MnP-type RhSi(011) slab in which one Rh atom 0.8 Å below the Si-terminated surface is replaced by O, cell edges b₀ < a₀ < c₀, O sits off the site in the optimized structure / rev-vdW-DF2 (remark: this method missed its lab check on pure metals) / substitution energy (O taken from gaseous H2O minus H2, Rh returned to solid Rh): 1.58 eV / segregation energy (from the like site 3.3 Å deep, negative if this site is favored): -0.82 eV
amorphous multicomponent oxide with In, Ga and Zn cations in a mole ratio of 3:1:2, O atom (bonded to 2 In and 1 Zn; to 3 In and 1 Zn without the defect; 2.70 Å from the defect) at an O vacancy holding two H (charge 0; as two H on metals; the missing O was bonded to 1 In, 1 Ga and 2 Zn; nearest metals Zn at 1.9 Å, Ga at 1.9 Å, Zn at 2.2 Å, In at 2.8 Å and Ga at 3.4 Å) / r²SCAN (remark: not checked against measurements; a learned potential made the glass; with the core hole its sign may differ) / initial-state O 1s binding-energy shift (relative to its element's mean in the defect-free film): -0.65 eV / initial-state O 1s binding-energy shift (relative to the same atom without the defect): -0.88 eV
amorphous multicomponent oxide with In, Ga and Zn cations in a mole ratio of 2:1:1, O atom (of a hydroxyl; neighbours In at 2.13 Å (which has 4 O), In at 2.39 Å (6 O), In at 2.57 Å (6 O); H at 0.968 Å; 0.97 Å from the defect) at interstitial H (charge +1; as a hydroxyl; nearest metals In at 2.6 Å, In at 2.8 Å, In at 2.8 Å, In at 3.0 Å and Ga at 3.1 Å) / HSE06 on r2SCAN geometries (remark: such values missed their lab check; a learned potential made the glass) / quadrupole coupling C_Q of ¹⁷O: -6.53 MHz / field-gradient asymmetry η: 0.84
cubic indium phosphide (InP) [F-43m, cubic], pulled along [100] under a steady isostatic pressure of 4 GPa, otherwise free to deform, stress and strain zeroed after pressurization / r²SCAN / transverse strain (along [010], at 1% tensile strain): -0.4 % / transverse strain (along [010], at 2.5% tensile strain): -0.9 % / transverse strain (along [010], at 5% tensile strain): -1.8 % / transverse strain (along [010], at 7.5% tensile strain): -2.7 % / transverse strain (along [010], at 10% tensile strain): -3.4 % / transverse strain (along [010], at 12.5% tensile strain): -4.2 %
non-crystalline SiO2 with 4.1 surface OH groups per square nanometer, reaction O-H* + MoF6 → O-MoF5* + HF at a full inhibitor layer of ethanol (bound by EtOH + OH* → C2H5O* + H2O; 3.4 per nm²), lateral cell area 1.45 nm², under 10 Pa of gas / transition-state theory on HSE06-D3(BJ)//r2SCAN+rVV10 (remark: not checked against measurements; one patch of a glass that a learned potential made; the slab has a lower form; with estimated vibrations) / log10 of the rate constant of the reaction from the adsorbed state in s⁻¹ (400 °C): -1.4
GaAs(100)-(2×2), ending in As dimers with one H each, etch step *AsH + HCl(g) → Cl (on 2 Ga) + *AsH-H (HCl splitting its H-Cl bond), 1.28 nm² cell / r2SCAN+rVV10 / length of the new As-H bond in the product: 1.52 Å
the reaction SiHOC(CH3)(CHC(CH3)(O))* → acac* + SiH* on Ni(111), acac: acetylacetonate / rev-vdW-DF2 (remark: this method missed its lab check) / activation barrier from the adsorbed reactant: 0.75 eV
a-Si3N4 slab terminated by NH2 (4.3 nm⁻²) and NH (4.3 nm⁻²), reaction N-H* + SiHCl3 → N-SiHCl2* + HCl, 1.16 nm² periodic slab model / rev-vdW-DF2//r2SCAN+rVV10 (remark: not checked against measurements; its edge-sharing tetrahedra may be unusually reactive; one patch of a glass that a learned potential made; the slab has a lower form) / reaction energy (from the separated reactants to the separated products): -0.08 eV